First-principles data

* Mn3Cr3Se8 in R-3m: DFT (r2SCAN) ρλ product along the least favorable axis 173 ×10⁻¹⁶ Ω m², spin polarisation of the current 100 %
* Sr2CaCu2 in P4/mbm: DFT (r2SCAN) ρλ product along the least favorable axis 30.3 ×10⁻¹⁶ Ω m²
* MgAu2Zn4 in R-3m: DFT (r2SCAN) ρλ product along the least favorable axis 15.8 ×10⁻¹⁶ Ω m²
* VCr3Al in Cm: DFT (r2SCAN) ρλ product along the least favorable axis 42.2 ×10⁻¹⁶ Ω m²
* Mg3Ga2Al2 in Immm: DFT (r2SCAN) ρλ product along the least favorable axis 10.4 ×10⁻¹⁶ Ω m²
* Sr2PdPt3Ga4 in P-4m2: DFT (r2SCAN) ρλ product along the least favorable axis 35.2 ×10⁻¹⁶ Ω m²
* Cs5Au2Po in I4/mcm: DFT (r2SCAN) ρλ product along the least favorable axis 87.9 ×10⁻¹⁶ Ω m²
* In3Ga2Sn3 in Immm: DFT (r2SCAN) ρλ product along the least favorable axis 9.35 ×10⁻¹⁶ Ω m²